Computed values

We ran r²SCAN on r²SCAN+rVV10 geometries on the reaction Ge-Se + H2O → Ge-OH + H-Se of one molecule with one Ge-Se bond in GeSe2 (amorphous) (one bond chosen as representative, 2.36 Å long, coordination 4 Se at the attacked Ge and 2 Ge at the leaving Se, angle at that Se 95°) (remark: not checked against measurements; a learned potential made the glass) and found that its relative energy ΔE of the reactant complex (free gas + empty glass = 0) is -0.27 eV.